amorphous InGaZnO4 of low density (5.53 g/cm³), O atom (bonded to 1 In, 1 Ga and 1 Zn at 1.91 to 2.06 Å), defect-free, quenched sample 1 by r2SCAN meta-GGA (remark: such values missed their lab check; a learned potential made the glass) -> ¹⁷O C_Q 3.29 MHz, η (EFG) 0.37
rearranged form of amorphous SiO2 with F, one impact of a neutral 50 eV Ar atom, incident along the normal, aimed at a point 0.1 Å from the middle of the widest gap between the top atoms, on a line that passes 1.84 Å from F 0.5 Å below the top and 1.56 Å from O 1.2 Å below the top, slab at 0 K by r2SCAN+rVV10 on r2SCAN geometries (remark: not checked against measurements; a longer run might end differently; one trajectory, not a mean; a learned potential made the glass) -> lasting energy change (of the relaxed slab holding the Ar and whatever left it, at rest, over the untouched slab and the free projectile) 3.71 eV
β-Si3N4(0001) covered with NH2 (6.0 nm⁻²) and NH (6.0 nm⁻²), band of the torsion of CH3 bonded to N (mixed with the torsion of CH3 bonded to C; 2 modes per cell) at the reacting site after the step N-H* + Hf(NEtMe)4 → N-Hf(NEtMe)3* + HNEtMe, 1.5 nm² cell by rev-vdW-DF2 (remark: not checked against measurements; the product may have lower forms; less sure, as it couples to atoms that were held) -> per-cell infrared absorption intensity for light polarized normal to the surface 5.6 km/mol
m-hafnium(IV) oxide, interstitial boron, charge -1 by r2SCAN meta-GGA (remark: such values missed their lab check, which had only other elements; the frozen core may make Hf's shifts 10 to 20% too large) -> hafnium 4f initial-state core-level shift (CLS) in binding energy with respect to the pristine crystal, for the one atom with the lower value among 2 inequivalent types 2.3 Å from the center of the defect -0.70 eV, initial-state Hf 4f core-level binding energy shift relative to the pristine crystal for an atom 2.3 Å from the defect center (higher value of 2 inequivalent site types at that distance) -0.53 eV, initial-state Hf 4f BE shift vs. pristine bulk (one atom, 2.4 Å from defect center) -0.38 eV, hafnium 4f initial-state core-level shift (CLS) in binding energy with respect to the pristine crystal, for the one atom with the lower value among 2 inequivalent types 3.1 Å from the center of the defect -0.21 eV, initial-state Hf 4f core-level binding energy shift relative to the pristine crystal for an atom 3.1 Å from the defect center (higher value of 2 inequivalent site types at that distance) 0.06 eV, initial-state Hf 4f BE shift vs. pristine bulk (one atom, 4.7 Å from defect center) -0.36 eV
bare Ru(0001), reaction MoCl5 → MoCl4* + Cl* at a full inhibitor layer of ethanol (bound by EtOH → C2H5O* + ½ H2; 5.7 per nm²), less one molecule per cell,, 1.57 nm² cell by r2SCAN+rVV10 (remark: not checked against measurements; an unconfirmed saddle; the inhibitors move aside, over an unknown barrier) -> transition-state energy relative to the separated reactants -4.48 eV, ETS − EIS, with the adsorbed state as initial state (IS) 0.45 eV, inhibitor-induced shift in transition-state energy (inhibited minus uninhibited surface, each at its best site) 1.34 eV
platinum adatoms on the (111) face of platinum, 1.29 nm² cell by rev-vdW-DF2 (remark: lies above a mixture of thinner and denser layers in rev-vdW-DF2) -> Φ at 9.3 adsorbates per nm² 5.71 eV, mean Bader charge per adsorbate at 9.3 per nm² -0.04 e, Φ at 11.7 adsorbates per nm² 5.78 eV, mean Bader charge per adsorbate at 11.7 per nm² -0.04 e
H-Si(110) surface with each top Si atom singly terminated, etch step H2O2(g) → H2O (near the surface, with no covalent bond to it) + O (on the site's own Si and its neighbour Si), with the surface's Si-Si (the named bond) parted (the first reaction of H2O2 near the Si-Si chain bond of (*Si)(*SiH)SiF2; once the site has reacted with 1 HF), 1.25 nm² cell by HSE06-D3(BJ)//r2SCAN+rVV10 with a ωB97M-V cluster correction (remark: not checked against measurements) -> reactant adsorption energy (negative if bound) -0.31 eV, E(product) − E(separated reactants) -5.74 eV
gaseous iPrOH, name: isopropanol by ωB97X-D3(BJ) -> C-H bond length (min.) 1.092 angstrom, largest carbon–hydrogen bond length 1.100 angstrom, shortest C–C bond 1.518 angstrom, C-C bond length (max.) 1.523 angstrom, bond distance d(C–O) 1.428 angstrom, bond distance d(O–H) 0.961 angstrom
diamond-cubic germanium, interstitial hydrogen paired with a substitutional carbon atom, net spin 1 μB at charge 0 and 0 μB at charge -1, in a metastable form at charge 0 by r2SCAN meta-GGA (remark: it has rearranged away from the named sites; one charge would lose its carrier to a band; depends on the cell's size; such values missed their lab check) -> ħω_eff, charge state q = 0, along the 0/-1 configuration coordinate 11 meV, Franck–Condon shift dFC in charge state -1, from the geometry of charge state 0 0.24 eV, dimensionless Huang–Rhys coupling constant S for the defect relaxing in charge state -1 from its charge 0 geometry 16, ħω_eff, charge state q = -1, along the 0/-1 configuration coordinate 15 meV, emission FWHM at 0 K for electron capture in charge state 0 0.15 eV
SiHOC(CH3)(CHC(CH3)(O))* → SiH* + acac* on Mo(111), acac: acetylacetonate by optB88-vdW//rev-vdW-DF2 (remark: not checked against measurements) -> ΔrE for separately adsorbed species -0.52 eV
a Si dangling bond (backed by two Si and one O) with added F near the interface of HfO2/SiO2 on Si(001), 0.6 Å into the Si from interface 1, the upper (001) face of Si against SiO2 by HSE06 hybrid DFT (remark: one site in one model) -> net spin magnetic moment in charge state 0 0.00 μB, nearest-neighbour distance of the F atom (F–Si), q = 0 1.602 angstrom, IAO charge of the F atom, charge state 0 -0.54 e
gaseous AuMe(PH3), name: methyl(phosphine)gold by binary-encounter-Bethe (BEB) theory on Hartree-Fock orbitals with an ωB97M-V threshold (remark: not checked against measurements; Hartree-Fock's electronic state may differ from DFT's) -> ⟨σ_ion v⟩ for Maxwellian electrons at kT_e = 2 eV 4.7e-16 m³/s, ⟨σ_ion v⟩ for Maxwellian electrons at kT_e = 3 eV 3.4e-15 m³/s, ⟨σ_ion v⟩ for Maxwellian electrons at kT_e = 5 eV 2e-14 m³/s, ⟨σ_ion v⟩ for Maxwellian electrons at kT_e = 10 eV 1e-13 m³/s
cyclo[CCCHCHCH]* → CCHCHCHC* on Rh(211) by r2SCAN+rVV10//rev-vdW-DF2 (remark: not checked against measurements; the slab's lower magnetic state isn't used) -> ΔrE for separately adsorbed species -1.07 eV